Simulation summary

SrBaOSe in P4/nmm, no. 129
functional: r2SCAN
ρ_calc: 4.90 g/cm³
ΔE vs. competing phases: 75 meV/atom
crystal binding energy relative to isolated atoms: 4.91 eV/atom

Al2MnTe4 in I-42m, no. 121
functional: r2SCAN
ρ_calc: 4.60 g/cm³
ΔE vs. competing phases: 11 meV/atom
crystal binding energy relative to isolated atoms: 3.35 eV/atom

GaAuHf in P-6m2, no. 187
functional: PBE
ρ_calc: 13.31 g/cm³
ΔE vs. competing phases: -5 meV/atom
crystal binding energy relative to isolated atoms: 4.54 eV/atom
total density of states (TDOS) at EF: 0.31 per eV per atom

Bi2ZnFeO6 in Pm
functional: r2SCAN+U
ρ_calc: 7.97 g/cm³
ΔE vs. competing phases: 88 meV/atom

Eu2H6BBr in Pmm2, no. 25
functional: r2SCAN
ρ_calc: 5.23 g/cm³
ΔE vs. competing phases: 16 meV/atom
crystal binding energy relative to isolated atoms: 3.37 eV/atom

Fe2Li3O5 in P-1, no. 2
functional: r2SCAN+U
ρ_calc: 4.01 g/cm³

CuK3O2 in P42/mnm, no. 136
functional: PBE
ρ_calc: 2.67 g/cm³
ΔE vs. competing phases: 7 meV/atom
crystal binding energy relative to isolated atoms: 3.12 eV/atom

Cu2SrGeSe4 in Ama2, no. 40
functional: r2SCAN
ρ_calc: 5.24 g/cm³
ΔE vs. competing phases: 12 meV/atom
crystal binding energy relative to isolated atoms: 3.76 eV/atom
measured: density = 5.279 g/cm³ (orthorhombic, single crystal, from X-ray cell)

Al2NiFe in Fm-3m, no. 225
functional: r2SCAN
ρ_calc: 5.91 g/cm³
crystal binding energy relative to isolated atoms: 4.57 eV/atom
total density of states (TDOS) at EF: 0.307 per eV per atom

PdK2S2 in Immm, no. 71
functional: optB86b-vdW
ρ_calc: 3.48 g/cm³
ΔE vs. competing phases: -79 meV/atom

NbNa2O2 in P63/mmc, no. 194
functional: r2SCAN
ρ_calc: 4.09 g/cm³
ΔE vs. competing phases: 102 meV/atom
crystal binding energy relative to isolated atoms: 4.72 eV/atom
total density of states (TDOS) at EF: 0.07 per eV per atom

Na2Cs4Se3 in C2/m, no. 12
functional: PBE
ρ_calc: 3.45 g/cm³
ΔE vs. competing phases: 102 meV/atom
crystal binding energy relative to isolated atoms: 2.43 eV/atom